crystal, case, functional, remark, result
"indium gallium oxide (amorphous, 3 In per 1 Ga)", "O atom (bonded to 4 In; 2.80 Å from the defect) at an O vacancy holding two H (charge +2; as one H on metal and a hydroxyl; the missing O was bonded to 4 In; nearest metals In at 2.2 Å, In at 2.2 Å, In at 2.2 Å, In at 2.7 Å and In at 3.8 Å)", LAK on r²SCAN geometries, such values missed their lab check; a learned potential made the glass, nuclear quadrupole coupling constant C_Q of ¹⁷O 1.44 MHz
"near-interfacial V_O in an amorphous ZrO2/SiO2 bilayer, both layers amorphous", "0.3 Å from interface 2 in a-SiO2, coordinated by 1 Si and 2 Zr", HISS, one site in one model; shallow levels aren't counted; includes a wider rearrangement of the stack, thermodynamically stable charge state with EF at the valence band maximum of amorphous ZrO2 2 e; stable charge state with the Fermi level at the conduction band minimum of a-ZrO2 0.00 e
gas-phase ligand-exchange reaction (η5-C5H5)Ni(C3H5) + BCl3 → (η5-C5H5)NiCl + BCl2CH2CHCH2, -, ωB97X-D3(BJ), -, "activation entropy ΔS‡ at 298 K and 1 bar (triplet pathway, relative to isolated reactants) -147.7 J/(mol K); ΔZPVE from separated reactants to the transition state on the triplet PES -3.3 kJ mol⁻¹"
second intermediate in the aqueous cleavage of the Si-N bond of Si(NH2)F2-NHSiH3 (a cluster model of silicon nitride) by two HF, "3 further explicit waters, etchant at 1 mol/L, its parts already together, associative path; at this point: adduct", ωB97M-V/SMD//B3LYP-D4, -, Si-N WBO (bond to leaving group) 0.63; intrinsic atomic orbital partial charge on the central silicon atom 1.92 e; q_IAO(leaving N) -1.15 e